According to DFT-PBEsol, Ni [Fm-3m] (in shear on (001) along [110], other stresses relaxed) has a stiffness of the softest long-wavelength acoustic mode at a shear strain of 14% of 0.4 GPa. At the DD-r2SCAN level, the N_O defect in ferroelectric orthorhombic hafnium(IV) oxide (4-coordinate O site, mean O–Hf bond length 2.18 Å, spin-only moments 1 μB (charge 0) and 0 μB (charge -1), charge 0 in a higher-lying local minimum) shows a (0/-) thermodynamic transition level above the valence band edge of 2.07 eV and a (0/-) thermodynamic transition level below the conduction band edge of 4.81 eV. At the TASK level, the Fe interstitial near the SiO2/Si(001) interface (model 2) (interface 1, 1.5 Å deep in Si, 4 bonded O neighbours when charged +2, 6 bonded Si when charged -2) (remark: one site in one model; includes a wider rearrangement of the stack; the defect moves or rebonds away from this site; a charge may be bound only by the small cell) shows a thermodynamic transition level ε(+1/0) relative to the Si valence band maximum of 0.04 eV. At the HSE06 ΔSCF on r2SCAN+rVV10 geometries level, a Cl atom (bonded to Si of the surface) of the adsorbed product of the step SiCl3* → SiCl2* + Cl* (earlier: Si2Cl6 dissociates at its bond to SiCl3; SiCl3 = trichlorosilyl) on bare β-Si3N4 (0001) surface (surface coverage 0.67 nm⁻²) (remark: not checked against measurements; the surface is metastable, as it has a lower form; the product may have lower forms) shows a Cl 2p3/2 binding energy shift relative to Cl bonded to Si in gas-phase Si2Cl6 of -2.14 eV. At the RPBE//rev-vdW-DF2 level, the decomposition of surface-bound IrCl3 to surface-bound IrCl2 and Cl on Si-terminated IrSi(011) (b < a < c) bearing an Si precoverage of 7.6 per nm² (in-plane cell area 1.57 nm²) (remark: an adsorbed state may be short-lived; it may split as it lands; no saddle, as the path falls straight to the products; the top lies below the separated reactants or products) shows a forward barrier on the proposed reaction coordinate, measured from the adsorbed reactant of -0.15 eV. At the r2SCAN ΔSCF on r2SCAN+rVV10 geometries level, a surface Si atom (bonded to 3 Si, and to Si of the adsorbate; 1.9 Å below the adsorbate-free surface's top heavy atom) beside reacted SiCl2 (turned into Cl3Si (with Cl from the slab, on Si)) on Si(100)-(2×1), with one Cl on each dimer atom (coverage 0.85 per nm²) (remark: its lab check passed, but had no case like this; other products may be lower) shows a Si 2p3/2 BE (vs. E_vac of the adsorbate-free surface, one-point calibration to experiment) of 105.07 eV, a Si 2p3/2 binding energy shift relative to the substrate peak of 0.14 eV, a Si 2p3/2 initial-state shift vs. the substrate line of 0.06 eV and a final-state contribution to the Si 2p3/2 core-level shift relative to the substrate peak of 0.08 eV. At the BEEF-vdW on rev-vdW-DF2 geometries level, an ordered monolayer of the phosphonic acid C6H7O3P (R-PO(OH)2 → RPO3H* + H*, R = phenyl, H* on a surface anion) on clean β-Ga2O3(010) (coverage 2.91 molecules nm⁻², 2 per surface cell) (remark: this kind of calculation missed its lab check; such changes were mostly too negative; protons moved, so the layer isn't quite the equation's product; includes a rearrangement of the surface) shows a change in work function after coating, taken as the vacuum-level step with band bending neglected of -1.03 eV. At the DFT (r2SCAN) level, V on Ta's site in Ta5N6 [P63/mcm] (the lowest of the inequivalent sites) (remark: not checked against measurements; the ideal crystal is unstable in this method) shows a V impurity formation energy, referenced to bulk V and bulk Ta of -0.98 eV. According to DFT (r2SCAN), Ga diffusion via vacancies in cubic aluminium [Fm-3m] (occupying the Al lattice site, associated with a missing Al atom) has a magnetic moment of Ga in the lowest-energy state of 0 Bohr magnetons, a defect relaxation volume in the ground state of -3.5 Å³ and a d_min(Ga-Al) in the lowest-energy configuration of 2.79 Å. At the HSE06 ΔSCF on r2SCAN geometries level, F on O's site next to a vacancy of Ge in alpha-quartz GeO2 [P3121] (charge -1, atom: F with 1 Ge at 1.72 Å, part of the defect) (remark: such values missed their lab check, which had only other elements) shows a F 1s XPS chemical shift vs. F on the O site (q = +1) of -3.19 eV. According to RPBE//r2SCAN+rVV10, the reaction Zr* + 4 F* + H2O(g) → Zr vacancy + ZrF3(OH)(g) + HF(g) at a top Zr atom (originally bonded to 6 F; already out on the surface, 6.4 Å from its lattice site) on fluorinated (-111) facet of m-ZrO2 carrying 18.0 F per square nanometre (after surface restructuring, in a cell of 1.33 nm²) (remark: r2SCAN+rVV10 missed its lab check on which materials etch; the surface has many rebuilt forms, and lower ones may exist; the surface is metastable, as it has a lower form) has an overall reaction energy per removed atom of 1.46 eV. According to DFT (r2SCAN), a Ga atom (neighbours O at 1.89, 1.90, 1.92, 2.04 and 2.08 Å; nearest metal Ga at 2.88 Å; 5.21 Å from the defect) at an O vacancy holding one H (charge 0; as H on metal; the missing O was bonded to 1 In and 2 Ga; nearest metals Ga at 1.7 Å, In at 2.2 Å, Ga at 2.8 Å, Ga at 2.8 Å and Ga at 3.3 Å) in non-crystalline In–Ga–Zn oxide with [In]:[Ga]:[Zn] = 1:3:2 (remark: not checked against measurements; a learned potential made the glass; this method's Ga and In couplings were 30 to 70% too small in two measured radicals; the isotropic part lacks core polarization; this form is never the stable one in HSE06) has an isotropic average Tr(A)/3 of the ⁶⁹Ga hyperfine tensor of 65.2 MHz, a principal hyperfine parameter A_ii(⁶⁹Ga), smallest by absolute value of 56.8 MHz, a ⁶⁹Ga HFC tensor principal value of intermediate magnitude of 58.4 MHz and a largest-magnitude ⁶⁹Ga A-tensor principal component of 80.3 MHz.